DFT results

bare TiN(100) versus amorphous SiO2 with 4.1 OH per nm², initial uptake of MoCl5 after the inhibitor pyrrole (100 Pa; a layer with a one-molecule gap in each cell wherever it stays), precursor at 10 Pa
functional: transition-state theory on optB88-vdW//r2SCAN+rVV10 (no better than guessing on published processes)
remark: r2SCAN+rVV10 missed its lab check on sticking probabilities; first steps on ideal surfaces, not a film's selectivity; one patch of a glass that a learned potential made; the limits are for a further step that takes 1 s or no time; the slab has a lower form; this approach missed its lab check on selectivity; uptake on SiO2 is rough; uptake on TiN(100) may be too high
lower limit of log10 of the uptake rate on TiN(100) over that on SiO<sub>2</sub> at 550 °C: -0.6
log10(r_TiN(100)/r_SiO<sub>2</sub>) upper bound (550 °C): 1.0